Calculated properties

Crystal & Symmetry & Case & Theory & Density of states within about 0.4 eV of the Fermi level [states/eV per atom] \\
\hline
HfMgNi₄ & F-43m, No. 216 & V(Ni)⁰, periodic cell with 24 atoms & r2SCAN & 0.737 \\